Within PBEsol ΔSCF on r2SCAN+rVV10 geometries, a surface W atom (bonded to 10 W, and to N of the adsorbate; 0.1 Å above the adsorbate-free surface's top heavy atom; one of 2 alike) beside the adsorbed product of the step SiH3(NiPr2) → SiH3* + NiPr2* on adsorbate-free W(110) (coverage 0.88 per nm²) (remark: its lab check passed, but had no case like this; the product may have lower forms) is found to have a core-level W 4f7/2 binding energy (from the Fermi level, calibrated to one measured line) of 31.25 eV and a core-level W 4f7/2 binding-energy shift (relative to the substrate's own line) of -0.14 eV.